| compound | space group | case | method | result |
|---|---|---|---|---|
| barium nickel oxide BaNiO2 | Cmcm | temperature: 600, bands: hse06, carriers: holes, doping: 19 | r²SCAN's bands fitted to HSE06's (with spin-orbit coupling) | band gap of the bands used, in HSE06 with spin-orbit coupling 2.61 eV |
| Ca2PtInGaAs3 | P3m1 | (01-12) surface | r²SCAN+rVV10 | surface energy 0.95 J/m² |